BeO [Pm-3n], N substituting for O, 1 in 24 by HLE17 -> net spin magnetization integrated over the cell 1.005 μ_B, largest atomic spin magnetic moment 0.553 μ_B